DFT results

We ran r2SCAN meta-GGA on Pt₂V₄CN (P3̄m1) and found that its zz component of the C electric-field-gradient tensor in its principal axis system is 0.07 ×10²¹ V/m², its asymmetry parameter of the electric field gradient at C is 0.00, its zz component of the N electric-field-gradient tensor in its principal axis system is 0.06 ×10²¹ V/m², its asymmetry parameter of the electric field gradient at N is 0.00, its modulus of the nitrogen nuclear quadrupole coupling e²Qq/h is 0.028 MHz and its highest-frequency N NQR line is 0.021 MHz.

When NbTa₂Si₆ (C222) is calculated with r2SCAN meta-GGA, the K0 is 192 GPa.

We ran r2SCAN meta-GGA on HfVCo (Amm2) and found that its total magnetic moment per atom is 0.0 μB/atom.

We ran r²SCAN+rVV10 on Ir₂AuTe₄ (Fd3̄m) and found that its reflectance at 450 nm is 43 %, its reflectance at 550 nm is 38 %, its reflectance at 633 nm is 46 % and its reflectance at 650 nm is 45 %.